Simulation summary

At the r2SCAN+rVV10 level, tetragonal Sc2Ge2O7 [P4_32_12, #96] shows an atomic volume of 11.5 A^3/atom. According to DFT (r2SCAN), monoclinic Cs4PrDy2BiS8 (10-1) [C2/m, #12] has a surface energy σ of 0.73 J/m2. According to r2SCAN+rVV10, tetragonal ScTiN2 [P4/nmm, #129] has a density of 4.87 g cm⁻³, a ΔE vs. competing phases of 24 meV per atom, a cohesive energy (E_coh) of 6.80 eV per atom and a N(E_F) of 0.25 per eV per atom. At the DFT (r2SCAN) level, orthorhombic Cu2O3 [Fdd2, #43] shows a formation energy per atom of -0.53 eV per atom. According to DFT (r2SCAN), triclinic AgMgF5 [P-1, #2] has a density of 4.04 g cm⁻³, a ΔE vs. competing phases of 21 meV per atom and a cohesive energy (E_coh) of 3.57 eV per atom. According to HSEsol, monoclinic InAs3Te6 [Cm, #8] has a total magnetic moment per atom of 0.00 μB per atom. According to DFT (PBEsol), cubic In8AsO8 [Fm-3m, #225] has an atomic volume of 17.1 A^3/atom. At the DFT (r2SCAN) level, cubic RaTe [Fm-3m, #225] shows a shear modulus μ of 16 GPa and a tensile modulus of 41 GPa.